Computed values

Crystal  Case  Functional  Remark  Result
a-InGaZnO<sub>4</sub> terminated by OH at an areal density of 6.9 nm⁻²  band of the bend of OH bonded to Ga (one mode per cell) at the reacting site before the step O-H* + SiH3(NiPr2) → O-SiH3* + HNiPr2, in-plane cell area of 1.2 nm²  PBEsol  such values missed their lab check in r2SCAN+rVV10; one small patch, and a learned potential made the glass  ω<sub>harm</sub> 1016 1/cm
α-cristobalite SiO2(101) with 4.9 single silanols per nm²  band of the Si-O stretch of OH bonded to Si (mixed with the motion of the slab's own bonds; bend of CH bonded to two C and Ir; one mode per cell) at the reacting site after the step O-H* + Ir(MeCp)(chd) → O-Ir(chd)* + MeCpH (chd = 1,3-cyclohexadiene), 1.6 nm² cell  rev-vdW-DF2  such values missed their lab check in r2SCAN+rVV10; the product may have lower forms  ω<sub>harm</sub> 947 1/cm
β-Si3N4(0001) with 6.0 NH2 and 6.0 NH per nm²  band of the antisymmetric N-H stretch of weakly hydrogen-bonded NH2 bonded to Si (one mode per cell) at the reacting site after the step N-H* + N-HfCl3* → (N)2HfCl2* + HCl (earlier: HfCl4 binds at N-H and loses Cl as HCl), 1.5 nm² cell  PBEsol  such values missed their lab check in r2SCAN+rVV10; another conformer than in r2SCAN+rVV10; the product may have lower forms  ω<sub>harm</sub> 3568 1/cm
OH-covered monoclinic HfO<sub>2</sub>(-111) (2.3 terminal OH nm⁻², 2.3 bridging OH nm⁻²)  band of the symmetric C-F stretch of CF bonded to C and two F (mixed with the skeletal bend at C bonded to C and two O; C-C stretch of C bonded to C and two O; one mode per cell) at the reacting site after the step OH* + CF3COOH → O2CCF3* + H2O, in-plane cell area of 1.3 nm²  PBEsol  such values missed their lab check in r2SCAN+rVV10; the product may have lower forms  ω<sub>harm</sub> 833 1/cm
hydroxylated hexagonal La2O3(0001), with 10.0 OH per nm²  band of the O-H stretch of weakly hydrogen-bonded OH bonded to Hf and two La (one mode per cell) at the reacting site after the step O-H* + HfCl4 → O-HfCl3* + HCl, 1.2 nm² cell  PBEsol  such values missed their lab check in r2SCAN+rVV10; one of several forms of this termination; the product may have lower forms  ω<sub>harm</sub> 3540 1/cm
Ru(0001) with no preadsorbed species  band of the W-F stretch of F bonded to Ru and W (2 modes per cell) at the reacting site after the step WF4* → WF3* + F* (earlier: WF6 dissociates at its bond to F, then the fragment gives F to the face), in-plane cell area of 1.0 nm²  rev-vdW-DF2  such values missed their lab check in r2SCAN+rVV10; the product may have lower forms  intensity-weighted band center in the harmonic approximation 494 1/cm
otherwise H-passivated (110) surface of Si  band of the bend of SiH bonded to Ge and two Si (2 modes per cell) beside the reacting site before the step AsH3(g) → AsH2* + H* (at two bonded surface atoms (bare Ge and bare Ge)), in-plane cell area of 1.3 nm²  r²SCAN+rVV10  -  intensity-weighted band center in the harmonic approximation 614 1/cm; harmonic vibrational frequency upon H-to-D isotopic substitution 454 1/cm
Mo(110) with no preadsorbed species  band of the C-C stretch of CH bonded to two C and Mo (mixed with the C-C stretch of CH bonded to two C and two Mo; bend of CH bonded to two C and two Mo; one mode per cell) at the reacting site after the step RuCp2 → Ru(C5H5)* + C5H5*, in-plane cell area of 1.1 nm²  r²SCAN+rVV10  such values missed their lab check in r2SCAN+rVV10; the product may have lower forms  ω<sub>harm</sub> 996 1/cm; harmonic vibrational frequency upon H-to-D isotopic substitution 930 1/cm
Rh(111) with no preadsorbed species  band of the rock of CH3 bonded to N (the 3rd highest in wavenumber of 3 such; one mode per cell) at the reacting site before the step NMe2* + H* → HNMe2 (earlier: HNMe2 dissociates at a bond to H), in-plane cell area of 1.0 nm²  r²SCAN+rVV10  such values missed their lab check in r2SCAN+rVV10  ω<sub>harm</sub> 1064 1/cm; harmonic vibrational frequency upon H-to-D isotopic substitution 820 1/cm
MgO  defect pair of a N dopant on an O site and a Li dopant on a Mg site, charge +3, Cs symmetry, local vibrational mode: the highest of 3  RPBE at r²SCAN's lattice  its lab check passed, but had no case like this  harmonic vibrational wavenumber 977 1/cm
C-type Y<sub>2</sub>O<sub>3</sub>  defect pair of a Hf dopant on an Y site and an Al dopant on an Y site, charge 0, C1 symmetry, local vibrational mode: the highest of 2 found about its light atoms, mainly a stretch of O-Al  RPBE at r²SCAN's lattice  its lab check passed, but had no case like this  harmonic vibrational wavenumber 668 1/cm
AlN  defect pair of an interstitial H atom and a Li dopant on an Al site, charge +1, Cs symmetry, local vibrational mode: the only one, mainly a stretch of N-H  HSE06 at r²SCAN's lattice  the ground state's spin is unsure  harmonic vibrational wavenumber 3473 1/cm
theta-Al<sub>2</sub>O<sub>3</sub>  interstitial H atom, charge +1, Cs symmetry, local vibrational mode: the highest of 2, mainly a stretch of O-H  PBEsol at r²SCAN's lattice  -  harmonic vibrational wavenumber 3382 1/cm